Simulation summary

## amorphous In-Ga-Zn-O (In:Ga:Zn = 2:3:1), In atom (neighbours O at 2.08, 2.10, 2.11, 2.13 and 2.16 Å; nearest metal Ga at 2.88 Å), pristine structure from quench run 8
DFT-r2SCAN results
remark: not checked against measurements; a learned potential made the glass
initial-state In 1s binding-energy shift (relative to its element's mean in the defect-free film): -0.33 eV

## amorphous In-Zn oxide (In:Zn = 2:1), In atom (bonded to 5 O; 2.66 Å from the defect) at interstitial H (charge +1; as a hydroxyl; nearest metals Zn at 2.3 Å, In at 2.6 Å, In at 2.7 Å, In at 2.8 Å and In at 3.0 Å)
DFT-r2SCAN results
remark: not checked against measurements; a learned potential made the glass; without the cell's charged background, about 0.2 eV higher per unit of positive charge; with the core hole its sign may differ
initial-state In 1s binding-energy shift (relative to its element's mean in the defect-free film): 0.02 eV
initial-state In 1s binding-energy shift (relative to the same atom without the defect): 0.38 eV

## amorphous InGaZnO4, In atom (with a share of the trapped electrons; neighbours O at 2.16, 2.24, 2.25 and 2.54 Å; nearest metal In at 2.90 Å; 1.76 Å from the defect) at an O vacancy holding one H (charge -1; as H on metal; the missing O was bonded to 2 In and 1 Zn; nearest metals In at 1.8 Å, In at 1.9 Å, Zn at 2.2 Å, Ga at 2.8 Å and Ga at 3.0 Å)
DFT-r2SCAN results
remark: not checked against measurements; a learned potential made the glass; the structure isn't a minimum in HSE06; it may ionize in a larger cell; metals trap two of the electrons, and in HSE06 such forms are almost never as stable as charge +1; without the cell's charged background, about 0.2 eV higher per unit of positive charge; with the core hole its sign may differ
initial-state In 1s binding-energy shift (relative to its element's mean in the defect-free film): 0.30 eV
initial-state In 1s binding-energy shift (relative to the same atom without the defect): 0.33 eV

## In-Ga-O in the amorphous phase (In:Ga at. ratio 1:5), In atom (bonded to 5 O; 3.01 Å from the defect) at interstitial H (charge -1; as a hydroxyl; nearest metals Ga at 2.6 Å, Ga at 2.6 Å, Ga at 2.8 Å, Ga at 2.8 Å and In at 3.0 Å)
DFT-r2SCAN results
remark: not checked against measurements; a learned potential made the glass; the structure isn't a minimum in HSE06; metals trap two of the electrons, and in HSE06 such forms are almost never as stable as charge +1; includes a lasting rearrangement of the glass; without the cell's charged background, about 0.2 eV higher per unit of positive charge; with the core hole its sign may differ
initial-state In 1s binding-energy shift (relative to its element's mean in the defect-free film): 0.12 eV
initial-state In 1s binding-energy shift (relative to the same atom without the defect): 0.15 eV

## amorphous In-Ga-Zn-O (In:Ga:Zn = 4:2:3), In atom (bonded to 5 O; 3.38 Å from the defect) at an O vacancy (charge +2; the missing O was bonded to 4 In; nearest metals In at 2.3 Å, In at 2.5 Å, In at 2.6 Å, Zn at 3.2 Å and In at 3.4 Å)
DFT-r2SCAN results
remark: not checked against measurements; a learned potential made the glass; without the cell's charged background, about 0.2 eV higher per unit of positive charge; with the core hole its sign may differ
initial-state In 1s binding-energy shift (relative to its element's mean in the defect-free film): 0.31 eV
initial-state In 1s binding-energy shift (relative to the same atom without the defect): 0.17 eV

## amorphous In-Ga-Zn-O (In:Ga:Zn = 3:1:1), In atom (bonded to 5 O; 3.14 Å from the defect) at an O vacancy holding one H (charge +1; as H on metal; the missing O was bonded to 2 In, 1 Ga and 1 Zn; nearest metals Ga at 1.8 Å, Zn at 2.3 Å, In at 2.6 Å, In at 2.9 Å and In at 3.1 Å)
DFT-r2SCAN results
remark: not checked against measurements; a learned potential made the glass; without the cell's charged background, about 0.2 eV higher per unit of positive charge; with the core hole its sign may differ
initial-state In 1s binding-energy shift (relative to its element's mean in the defect-free film): 0.39 eV
initial-state In 1s binding-energy shift (relative to the same atom without the defect): -0.07 eV

## amorphous In-Zn oxide (In:Zn = 1:1), In atom (bonded to 6 O; 3.91 Å from the defect) at interstitial H (charge +1; as a hydroxyl; nearest metals Zn at 2.2 Å, In at 2.6 Å, In at 2.7 Å, In at 2.7 Å and In at 2.9 Å)
DFT-r2SCAN results
remark: not checked against measurements; a learned potential made the glass; without the cell's charged background, about 0.2 eV higher per unit of positive charge; with the core hole its sign may differ
initial-state In 1s binding-energy shift (relative to its element's mean in the defect-free film): 0.18 eV
initial-state In 1s binding-energy shift (relative to the same atom without the defect): 0.08 eV

## In-Ga-O in the amorphous phase (In:Ga at. ratio 1:1), In atom (with a share of the trapped electrons; neighbours O at 2.07, 2.14, 2.15 and 2.61 Å; nearest metal Ga at 2.65 Å; 1.69 Å from the defect) at an O vacancy with one H 3.2 Å away (charge -1; as H on metal; the missing O was bonded to 1 In and 2 Ga; the metals nearest to the vacant site are In at 1.7 Å, Ga at 1.7 Å, Ga at 2.2 Å, Ga at 2.6 Å and Ga at 3.5 Å)
DFT-r2SCAN results
remark: not checked against measurements; a learned potential made the glass; metals trap two of the electrons, and in HSE06 such forms are almost never as stable as charge +1; includes a lasting rearrangement of the glass; without the cell's charged background, about 0.2 eV higher per unit of positive charge; with the core hole its sign may differ
initial-state In 1s binding-energy shift (relative to its element's mean in the defect-free film): 0.14 eV
initial-state In 1s binding-energy shift (relative to the same atom without the defect): 0.11 eV

## In-Ga-O in the amorphous phase (In:Ga at. ratio 3:1), In atom (bonded to 6 O; 2.93 Å from the defect) at interstitial H (charge +1; as a hydroxyl; nearest metals In at 2.4 Å, In at 2.4 Å, In at 2.8 Å, In at 2.9 Å and In at 2.9 Å)
DFT-r2SCAN results
remark: not checked against measurements; a learned potential made the glass; without the cell's charged background, about 0.2 eV higher per unit of positive charge; with the core hole its sign may differ
initial-state In 1s binding-energy shift (relative to its element's mean in the defect-free film): -0.01 eV
initial-state In 1s binding-energy shift (relative to the same atom without the defect): 0.20 eV

## amorphous In-Ga-Zn-O (In:Ga:Zn = 1:1:4), In atom (bonded to 6 O; 3.85 Å from the defect) at an O vacancy with one H 3.0 Å away (charge -1; as H on metal; the missing O was bonded to 1 In and 2 Zn; the metals nearest to the vacant site are In at 1.5 Å, Zn at 1.7 Å, Zn at 2.6 Å, Ga at 3.1 Å and Zn at 3.1 Å)
DFT-r2SCAN results
remark: not checked against measurements; a learned potential made the glass; metals trap two of the electrons, and in HSE06 such forms are almost never as stable as charge +1; without the cell's charged background, about 0.2 eV higher per unit of positive charge; with the core hole its sign may differ
initial-state In 1s binding-energy shift (relative to its element's mean in the defect-free film): 0.02 eV
initial-state In 1s binding-energy shift (relative to the same atom without the defect): -0.07 eV

## amorphous In-Ga-Zn-O (In:Ga:Zn = 10:1:1), In atom (bonded to 6 O; 2.37 Å from the defect) at interstitial H (charge -1; as a hydroxyl; nearest metals In at 2.4 Å, In at 2.5 Å, In at 2.7 Å, In at 2.9 Å and Ga at 3.2 Å)
DFT-r2SCAN results
remark: not checked against measurements; a learned potential made the glass; it may ionize in a larger cell; metals trap two of the electrons, and in HSE06 such forms are almost never as stable as charge +1; includes a lasting rearrangement of the glass; without the cell's charged background, about 0.2 eV higher per unit of positive charge; with the core hole its sign may differ
initial-state In 1s binding-energy shift (relative to its element's mean in the defect-free film): -0.50 eV
initial-state In 1s binding-energy shift (relative to the same atom without the defect): -0.15 eV

## In-Ga-O in the amorphous phase (In:Ga at. ratio 2:1), In atom (bonded to 6 O; 3.16 Å from the defect) at interstitial H (charge -1; as H on metal; nearest metals In at 1.9 Å, In at 1.9 Å, Ga at 2.6 Å, In at 3.2 Å and Ga at 3.3 Å)
DFT-r2SCAN results
remark: not checked against measurements; a learned potential made the glass; usually not the lowest form at this charge; includes a lasting rearrangement of the glass; without the cell's charged background, about 0.2 eV higher per unit of positive charge; with the core hole its sign may differ
initial-state In 1s binding-energy shift (relative to its element's mean in the defect-free film): -0.44 eV
initial-state In 1s binding-energy shift (relative to the same atom without the defect): -0.66 eV

## amorphous In-Ga-Zn-O (In:Ga:Zn = 1:2:1), In atom (bonded to 5 O and 1 H; to 6 O without the defect; 1.85 Å from the defect) at an O vacancy with one H 2.3 Å away (charge -1; as H on metal; the missing O was bonded to 1 In, 2 Ga and 1 Zn; the metals nearest to the vacant site are Ga at 1.6 Å, In at 1.7 Å, Ga at 2.5 Å, Zn at 2.6 Å and In at 3.7 Å)
DFT-r2SCAN results
remark: not checked against measurements; a learned potential made the glass; metals trap two of the electrons, and in HSE06 such forms are almost never as stable as charge +1; without the cell's charged background, about 0.2 eV higher per unit of positive charge; with the core hole its sign may differ
initial-state In 1s binding-energy shift (relative to its element's mean in the defect-free film): -0.05 eV
initial-state In 1s binding-energy shift (relative to the same atom without the defect): -0.33 eV

## amorphous In-Ga-Zn-O (In:Ga:Zn = 2:1:1), In atom (bonded to 5 O; to 6 O without the defect; 2.60 Å from the defect) at an O vacancy with one H 3.4 Å away (charge -1; as H on metal; the missing O was bonded to 3 In and 1 Zn; the metals nearest to the vacant site are Ga at 1.6 Å, In at 1.7 Å, In at 2.4 Å, Zn at 3.0 Å and In at 3.6 Å)
DFT-r2SCAN results
remark: not checked against measurements; a learned potential made the glass; metals trap two of the electrons, and in HSE06 such forms are almost never as stable as charge +1; without the cell's charged background, about 0.2 eV higher per unit of positive charge; with the core hole its sign may differ
initial-state In 1s binding-energy shift (relative to its element's mean in the defect-free film): -0.04 eV
initial-state In 1s binding-energy shift (relative to the same atom without the defect): -0.19 eV

## amorphous In-Ga-Zn-O (In:Ga:Zn = 4:1:1), In atom (with a share of the trapped electrons; neighbours O at 2.04, 2.10, 2.29 and 2.36 Å; nearest metal In at 2.66 Å; 2.27 Å from the defect) at an O vacancy (charge 0; the missing O was bonded to 3 In; nearest metals In at 1.5 Å, In at 2.3 Å, In at 2.8 Å, In at 3.8 Å and In at 3.9 Å)
DFT-r2SCAN results
remark: not checked against measurements; a learned potential made the glass; includes a lasting rearrangement of the glass; with the core hole its sign may differ
initial-state In 1s binding-energy shift (relative to its element's mean in the defect-free film): 0.50 eV
initial-state In 1s binding-energy shift (relative to the same atom without the defect): 0.59 eV

## In-Ga-O in the amorphous phase (In:Ga at. ratio 1:2), In atom (bonded to 5 O; 3.45 Å from the defect) at an O vacancy (charge 0; the missing O was bonded to 2 In and 2 Ga; nearest metals In at 1.8 Å, Ga at 2.1 Å, Ga at 2.1 Å, In at 2.6 Å and Ga at 3.3 Å)
DFT-r2SCAN results
remark: not checked against measurements; a learned potential made the glass; with the core hole its sign may differ
initial-state In 1s binding-energy shift (relative to its element's mean in the defect-free film): 0.51 eV
initial-state In 1s binding-energy shift (relative to the same atom without the defect): 0.50 eV

## In-Zn-O in the amorphous phase (In:Zn at. ratio 5:1), In atom (bonded to 5 O; 2.95 Å from the defect) at an O vacancy holding two H (charge 0; as two H on metals; the missing O was bonded to 2 In and 1 Zn; nearest metals Zn at 1.9 Å, In at 2.2 Å, In at 2.4 Å, Zn at 3.2 Å and In at 3.4 Å)
DFT-r2SCAN results
remark: not checked against measurements; a learned potential made the glass; the structure isn't a minimum in HSE06; with the core hole its sign may differ
initial-state In 1s binding-energy shift (relative to its element's mean in the defect-free film): -0.06 eV
initial-state In 1s binding-energy shift (relative to the same atom without the defect): 0.02 eV

## amorphous In-Ga-Zn-O (In:Ga:Zn = 3:2:1), In atom (neighbours O at 2.01, 2.05, 2.07, 2.25 and 2.44 Å; nearest metal In at 3.06 Å; 2.28 Å from the defect) at an O vacancy (charge +2; the missing O was bonded to 3 In and 1 Ga; nearest metals In at 2.3 Å, In at 2.4 Å, Ga at 2.4 Å, In at 2.5 Å and Ga at 3.7 Å)
DFT-r2SCAN results
remark: not checked against measurements; a learned potential made the glass; without the cell's charged background, about 0.2 eV higher per unit of positive charge; with the core hole its sign may differ
initial-state In 1s binding-energy shift (relative to its element's mean in the defect-free film): 0.57 eV
initial-state In 1s binding-energy shift (relative to the same atom without the defect): 0.62 eV

## amorphous In2O3, In atom (bonded to 6 O; 3.60 Å from the defect) at an O vacancy holding one H (charge +1; as H on metal; the missing O was bonded to 4 In; nearest metals In at 1.9 Å, In at 2.2 Å, In at 2.2 Å, In at 2.7 Å and In at 3.4 Å)
DFT-r2SCAN results
remark: not checked against measurements; a learned potential made the glass; without the cell's charged background, about 0.2 eV higher per unit of positive charge; with the core hole its sign may differ
initial-state In 1s binding-energy shift (relative to its element's mean in the defect-free film): 0.17 eV
initial-state In 1s binding-energy shift (relative to the same atom without the defect): 0.14 eV

## In-Zn-O in the amorphous phase (In:Zn at. ratio 1:2), In atom (with a share of the trapped electrons; neighbours O at 2.11, 2.21, 2.29 and 2.35 Å; nearest metal Zn at 2.64 Å; 1.54 Å from the defect) at an O vacancy (charge 0; the missing O was bonded to 2 In and 2 Zn; nearest metals In at 1.5 Å, Zn at 1.9 Å, Zn at 2.4 Å, In at 2.5 Å and Zn at 2.9 Å)
DFT-r2SCAN results
remark: not checked against measurements; a learned potential made the glass; includes a lasting rearrangement of the glass; with the core hole its sign may differ
initial-state In 1s binding-energy shift (relative to its element's mean in the defect-free film): 0.27 eV
initial-state In 1s binding-energy shift (relative to the same atom without the defect): 0.46 eV

## amorphous In-Ga-Zn oxide (In:Ga:Zn = 2:1:2), In atom (bonded to 5 O; to 4 O without the defect; 3.96 Å from the defect) at interstitial H (charge -1; as H on metal; nearest metals In at 1.8 Å, In at 2.0 Å, Zn at 2.4 Å, Zn at 2.7 Å and In at 3.2 Å)
DFT-r2SCAN results
remark: not checked against measurements; a learned potential made the glass; usually not the lowest form at this charge; without the cell's charged background, about 0.2 eV higher per unit of positive charge; with the core hole its sign may differ
initial-state In 1s binding-energy shift (relative to its element's mean in the defect-free film): -0.01 eV
initial-state In 1s binding-energy shift (relative to the same atom without the defect): -0.15 eV

## In-Zn-O in the amorphous phase (In:Zn at. ratio 1:5), In atom (bonded to 6 O; 3.85 Å from the defect) at interstitial H (charge -1; as a hydroxyl; nearest metals Zn at 2.4 Å, Zn at 2.4 Å, Zn at 2.6 Å, Zn at 2.8 Å and In at 2.9 Å)
DFT-r2SCAN results
remark: not checked against measurements; a learned potential made the glass; it may ionize in a larger cell; metals trap two of the electrons, and in HSE06 such forms are almost never as stable as charge +1; without the cell's charged background, about 0.2 eV higher per unit of positive charge; with the core hole its sign may differ
initial-state In 1s binding-energy shift (relative to its element's mean in the defect-free film): -0.39 eV
initial-state In 1s binding-energy shift (relative to the same atom without the defect): 0.03 eV

## amorphous In-Ga-Zn-O (In:Ga:Zn = 5:1:3), In atom (bonded to 6 O; to 5 O without the defect; 3.60 Å from the defect) at interstitial H (charge -1; as H on metal; nearest metals Zn at 1.7 Å, Zn at 1.9 Å, In at 2.3 Å, Ga at 2.4 Å and Zn at 3.1 Å)
DFT-r2SCAN results
remark: not checked against measurements; a learned potential made the glass; usually not the lowest form at this charge; without the cell's charged background, about 0.2 eV higher per unit of positive charge; with the core hole its sign may differ
initial-state In 1s binding-energy shift (relative to its element's mean in the defect-free film): -0.14 eV
initial-state In 1s binding-energy shift (relative to the same atom without the defect): -0.53 eV

## amorphous In-Ga-Zn-O (In:Ga:Zn = 1:3:6), In atom (bonded to 6 O; 3.71 Å from the defect) at interstitial H (charge +1; as a hydroxyl; nearest metals Zn at 2.4 Å, Zn at 2.4 Å, Zn at 2.5 Å, Ga at 2.6 Å and Zn at 2.6 Å)
DFT-r2SCAN results
remark: not checked against measurements; a learned potential made the glass; without the cell's charged background, about 0.2 eV higher per unit of positive charge; with the core hole its sign may differ
initial-state In 1s binding-energy shift (relative to its element's mean in the defect-free film): 0.23 eV
initial-state In 1s binding-energy shift (relative to the same atom without the defect): 0.22 eV

## amorphous In-Ga-Zn oxide (In:Ga:Zn = 2:1:3), In atom (bonded to 5 O; to 6 O without the defect; 2.41 Å from the defect) at an O vacancy (charge +2; the missing O was bonded to 3 In and 1 Zn; nearest metals In at 2.2 Å, Zn at 2.4 Å, In at 2.4 Å, In at 2.5 Å and Zn at 2.8 Å)
DFT-r2SCAN results
remark: not checked against measurements; a learned potential made the glass; without the cell's charged background, about 0.2 eV higher per unit of positive charge; with the core hole its sign may differ
initial-state In 1s binding-energy shift (relative to its element's mean in the defect-free film): 0.63 eV
initial-state In 1s binding-energy shift (relative to the same atom without the defect): 0.35 eV

## amorphous In-Ga-Zn-O (In:Ga:Zn = 1:4:1), In atom (bonded to 5 O; 3.91 Å from the defect) at an O vacancy holding one H (charge +1; as H on metal; the missing O was bonded to 3 Ga; nearest metals Ga at 1.8 Å, Ga at 2.0 Å, Ga at 2.5 Å, Ga at 3.4 Å and In at 3.6 Å)
DFT-r2SCAN results
remark: not checked against measurements; a learned potential made the glass; without the cell's charged background, about 0.2 eV higher per unit of positive charge; with the core hole its sign may differ
initial-state In 1s binding-energy shift (relative to its element's mean in the defect-free film): -0.36 eV
initial-state In 1s binding-energy shift (relative to the same atom without the defect): 0.08 eV

## amorphous In-Ga-Zn-O (In:Ga:Zn = 2:2:1), In atom (bonded to 6 O; to 5 O without the defect; 2.98 Å from the defect) at interstitial H (charge +1; as a hydroxyl; nearest metals In at 2.7 Å, Zn at 2.9 Å, In at 3.0 Å, Zn at 3.0 Å and In at 3.0 Å)
DFT-r2SCAN results
remark: not checked against measurements; a learned potential made the glass; includes a lasting rearrangement of the glass; without the cell's charged background, about 0.2 eV higher per unit of positive charge; with the core hole its sign may differ
initial-state In 1s binding-energy shift (relative to its element's mean in the defect-free film): -0.24 eV
initial-state In 1s binding-energy shift (relative to the same atom without the defect): 0.10 eV